Computed values

Within r²SCAN, the osmium germanide OsGe (P2₁3, cubic) is found to have a shear elastic modulus of 72.5 GPa and a modulus of elasticity in tension of 194 GPa.
B2 Ba2 Fe2 Mg1 O18 P4 (P1, triclinic) was studied in r2SCAN+U, where its shear elastic modulus equals 47 GPa and its modulus of elasticity in tension equals 122 GPa.